Simulation summary

Calculations on a (001)-oriented Ge-I surface (5.7 Å slab, dangling bonds saturated with H) with DFT (PBEsol) yield a surface energy referenced to the bulk and molecular H$_2$ of 0.596 J/m^2.
Calculations on a (11$\bar{2}$0)-oriented GeSi$_3$ surface (R3m, rhombohedral) (5.8 Å slab, dangling bonds saturated with H) with DFT (PBEsol) yield a surface energy referenced to the bulk and molecular H$_2$ of 0.212 J/m^2.
With PET-OMat-S (machine-learned potential), we obtain for a (10$\bar{1}$0)-oriented 4H-CSi surface (8.0 Å slab, dangling bonds saturated with H) a surface energy referenced to the bulk and molecular H$_2$ of -0.166 J/m^2.
Calculations on a (11$\bar{2}$0)-oriented Ge$_2$Si$_3$Sn surface (P3m1, trigonal) (4.0 Å slab, dangling bonds saturated with H) with PET-OMAD-S (machine-learned potential) yield a surface energy referenced to the bulk and molecular H$_2$ of 0.189 J/m^2.
Calculations on a (11$\bar{2}$0)-oriented wurtzite GeSi surface (7.9 Å slab, dangling bonds saturated with H) with rev-vdW-DF2 (remark: doubtful: it includes the strain energy of another functional's geometry) yield a surface energy referenced to the bulk and molecular H$_2$ of 0.378 J/m^2.
Calculations on a (110)-oriented Si surface (Ia$\bar{3}$, cubic) (9.4 Å slab, dangling bonds saturated with H) with DFT (PBEsol) (remark: doubtful: it includes the strain energy of another functional's geometry) yield a surface energy referenced to the bulk and molecular H$_2$ of 0.159 J/m^2.
Calculations on a (11$\bar{2}$0)-oriented Ge$_3$Si$_2$Sn surface (P3m1, trigonal) (8.1 Å slab, dangling bonds saturated with H) with DFT (PBE) (remark: doubtful: it includes the strain energy of another functional's geometry) yield a surface energy referenced to the bulk and molecular H$_2$ of 0.203 J/m^2.
Calculations on the (11-20) surface of SnSiGe2 (R3m) (6.3 Å film, hydrogen-capped) with DFT (LDA) (remark: doubtful: it includes the strain energy of another functional's geometry) yield a surface energy referenced to the bulk and molecular H$_2$ of 0.112 J/m^2.
Calculations on a (010)-oriented C$_3$Ge$_2$Sn surface (Imm2, orthorhombic) (15.0 Å slab, dangling bonds saturated with H) with DFT (PBE) (remark: doubtful: it includes the strain energy of another functional's geometry) yield a surface energy referenced to the bulk and molecular H$_2$ of -0.325 J/m^2.
With DFT (PBE), we obtain for a (010)-oriented SiSn surface (Imm2, orthorhombic) (11.1 Å slab, dangling bonds saturated with H) a surface energy referenced to the bulk and molecular H$_2$ of 0.227 J/m^2.
With rev-vdW-DF2, we obtain for a (11$\bar{2}$0)-oriented GeSi$_3$Sn$_2$ surface (P3m1, trigonal) (8.2 Å slab, dangling bonds saturated with H) (remark: doubtful: it includes the strain energy of another functional's geometry) a surface energy referenced to the bulk and molecular H$_2$ of 0.189 J/m^2.
With PET-MAD-S 1.6 (machine-learned potential), we obtain for a (100)-oriented Si$_2$Sn surface (Imma, orthorhombic) (4.0 Å slab, dangling bonds saturated with H) a surface energy referenced to the bulk and molecular H$_2$ of 0.286 J/m^2.
Calculations on the (010) surface of Sn3GeSi2 (Imm2) (6.5 Å film, hydrogen-capped) with DFT (PBE) yield a surface energy referenced to the bulk and molecular H$_2$ of 0.328 J/m^2.
Calculations on a (100)-oriented Si$_3$Sn surface (Pmma, orthorhombic) (4.0 Å slab, dangling bonds saturated with H) with PET-OMAD-S (machine-learned potential) yield a surface energy referenced to the bulk and molecular H$_2$ of 0.180 J/m^2.
Calculations on a (11$\bar{2}$0)-oriented GeSi$_4$Sn surface (P3m1, trigonal) (6.1 Å slab, dangling bonds saturated with H) with SCAN (remark: doubtful: it includes the strain energy of another functional's geometry) yield a surface energy referenced to the bulk and molecular H$_2$ of 0.128 J/m^2.
Calculations on a (110)-oriented C surface (Fd$\bar{3}$m, cubic) (7.5 Å slab, dangling bonds saturated with H) with MACE-MPA-0 (machine-learned potential) yield a surface energy referenced to the bulk and molecular H$_2$ of -1.629 J/m^2.
With PBE+D3(BJ), we obtain for the (010) surface of SnGe5 (Imm2) (18.5 Å film, hydrogen-capped) (remark: doubtful: it includes the strain energy of another functional's geometry) a surface energy referenced to the bulk and molecular H$_2$ of 0.524 J/m^2.
Calculations on a (11$\bar{2}$0)-oriented GeSi$_2$Sn surface (R3m, rhombohedral) (6.2 Å slab, dangling bonds saturated with H) with PET-MAD-S 1.6 (machine-learned potential) yield a surface energy referenced to the bulk and molecular H$_2$ of 0.264 J/m^2.
Calculations on a (11$\bar{2}$0)-oriented Ge$_3$SiSn$_2$ surface (P3m1, trigonal) (6.3 Å slab, dangling bonds saturated with H) with PET-MAD-S 1.6 (machine-learned potential) yield a surface energy referenced to the bulk and molecular H$_2$ of 0.422 J/m^2.
With PBE+D3(BJ), we obtain for a (100)-oriented Ge$_2$Sn surface (C2/m, monoclinic) (6.3 Å slab, dangling bonds saturated with H) (remark: doubtful: it includes the strain energy of another functional's geometry) a surface energy referenced to the bulk and molecular H$_2$ of 0.605 J/m^2.
Calculations on a (10$\bar{1}$0)-oriented GeSn surface (P$\bar{3}$m1, trigonal) (11.1 Å slab, dangling bonds saturated with H) with DFT (PBE) yield a surface energy referenced to the bulk and molecular H$_2$ of 0.240 J/m^2.
Calculations on a (311)-oriented alpha-Sn surface (12.0 Å slab, dangling bonds saturated with H) with AM05 yield a surface energy referenced to the bulk and molecular H$_2$ of 0.456 J/m^2.
Calculations on a (001)-oriented GeSi$_2$ surface (C2/m, monoclinic) (3.8 Å slab, dangling bonds saturated with H) with PET-OMat-S (machine-learned potential) yield a surface energy referenced to the bulk and molecular H$_2$ of 0.116 J/m^2.
Calculations on the (001) surface of Ge6Si (C2/m) (9.2 Å film, hydrogen-capped) with MACE-MPA-0 (machine-learned potential) yield a surface energy referenced to the bulk and molecular H$_2$ of 0.251 J/m^2.
Calculations on a (11$\bar{2}$0)-oriented GeSiSn$_2$ surface (R3m, rhombohedral) (6.4 Å slab, dangling bonds saturated with H) with DFT (LDA) (remark: doubtful: it includes the strain energy of another functional's geometry) yield a surface energy referenced to the bulk and molecular H$_2$ of 0.199 J/m^2.